Computed values

At the ωB97X-D3(BJ) level, the gas-phase silylation reaction MoBr4 + Si2Cl6 → Mo(SiCl3)Br3 + SiBrCl3 shows a first reactant's reacting Mo–Br bond length of 2.36 Å, a Mayer bond order of the reacting Mo-Br bond in the first reactant of 1.17, a first reactant's Hirshfeld charge on molybdenum of 0.49 e, a Si–Si distance of the second reactant's reacting bond of 2.31 Å, a Mayer bond order for the Si-Si bond of the second reactant that undergoes reaction of 0.90 and a Hirshfeld atomic charge of Si at the reaction center in reactant 2 of 0.24 e.